First-principles data

- La2(CN2)3 (space group C2/m, #12): HSE06 hybrid DFT theoretical minimum direct band gap 3.83 eV
- Y7In8GaTe16 (space group R-3m, #166): HSEsol volume per atom 31.7 Å^3/atom
- Ga4SnO8 (space group C2/m, #12): r2SCAN meta-GGA ΔEf -2.01 eV/atom
- CdAlSbTe (space group R3m, #160): r²SCAN+rVV10 theoretical minimum direct band gap 1.41 eV
- ordered Mg0.25Hg0.25Zn0.5Se (space group I-42m, #121): HSEsol theoretical bandgap 1.89 eV
- (001)-oriented KZnAs surface (space group P4/nmm, #129): r2SCAN meta-GGA specific surface energy 0.13 J m⁻²
- (130)-oriented La3Pt8Ga3 surface (space group Immm, #71): r²SCAN+rVV10 specific surface energy 1.35 J m⁻²
- (10-1)-oriented Ag16Cu8NiO4(PO4)7 surface (space group P1, #1): r2SCAN meta-GGA (remark: perhaps lowered by a distortion) specific surface energy 0.47 J m⁻²
- (061)-oriented YGe2 surface (space group Cmmm, #65): DFT (PBEsol) workfunction 4.26 eV
- AgCuCdGeSe4 (space group I-4), neutral Cu vacancy: r2SCAN meta-GGA vacancy-induced Δμ_tot 0.00 μ_B
- HgCd2 (space group I4/mmm, #139): RPA on RPBE's orbitals, for r²SCAN+rVV10's lowest face RPA surface energy 0.52 J m⁻²
- La6Ir3Ag (space group P2_1/m, #11): r²SCAN+rVV10 net magnetic moment μ 0.00 μB per atom
- (0001)-oriented Ba8Nb7O24 surface (space group P-3m1, #164): PET-MAD adsorption energy of intact CH4 from a machine-learned potential, with geometries optimized by the same potential -0.34 eV
- fcc Pr (space group Fm-3m), (100) surface: r2SCAN meta-GGA workfunction 2.66 eV; vs measured: Pr (hexagonal, P63/mmc): work function = 2.7 eV (photoelectric)
- (001)-oriented chalcopyrite cadmium tin diphosphide surface (space group I-42d, #122): the study of adsorption in HSE06 (starting from r²SCAN+rVV10's structures) adsorption energy E_ads of CO calculated with the HSE06 hybrid functional -0.13 eV
- Tl2ZnGeTe4 (space group I-42m, #121), neutral Te vacancy (VTe): r²SCAN+rVV10 vacancy-induced Δμ_tot 0.00 μ_B